First-principles data

defect complex of C_O and H near the interface of amorphous SiO₂ on amorphous InGaZnO₄ (z = 1.7 Å into amorphous InGaZnO₄, with z = 0 at interface 1) was studied in DFT-HSE06 (remark: one site in one model; includes a wider rearrangement of the stack; an unsure charge correction; its depth differs with its charge; the passivant doesn't stay bonded at the defect; a nearby site is lower; a lower state of another sort isn't counted; not checked against measurements), where its energy to release H to an interstitial site 6.0 Å into amorphous InGaZnO₄, Fermi level at the VBM of amorphous InGaZnO₄ equals -0.07 eV, its H binding energy relative to interstitial H 6.0 Å into a-InGaZnO₄, positive if bound, EF at midgap of a-InGaZnO₄ equals -0.07 eV and its binding energy of H relative to interstitial H at 6.0 Å into the amorphous InGaZnO₄, positive for bound, EF at the a-InGaZnO₄ CBM equals -0.07 eV.